When orthorhombic zinc tin nitride [Pna21] (temperature: 300, doping: 20) is calculated with a constant relaxation time in r2SCAN with spin-orbit coupling, the Seebeck coefficient at 300 K and a hole concentration of 10²⁰ cm⁻³ in the constant relaxation time approximation is 208 μV K⁻¹.

When CuGeAsS [R3m] (temperature: 300, bands: hse06, doping: 20) is calculated with Boltzmann transport at a constant relaxation time (r2SCAN's bands fitted to HSE06's, with spin-orbit coupling), the Seebeck coefficient at 300 K and a hole concentration of 10²⁰ cm⁻³ in the constant relaxation time approximation is 117 μV K⁻¹, the hole conductivity effective mass m*c (p = 10²⁰ cm⁻³, T = 300 K) is 0.48 mₑ, the p-type Nv*K* at 300 K and a carrier density of 10²⁰ cm⁻³ is 2.8, the (S²σ)_max for hole doping (CRTA, τ = 10 fs, T = 300 K) is 8.2 μW/(cm K²), the maximum p-type power factor along the best axis at 300 K (τ = 10 fs) is 10.7 μW/(cm K²) and the ratio of the maximum p-type power factor along the best axis to the worst-axis power factor at the same carrier concentration and 300 K is 3.2.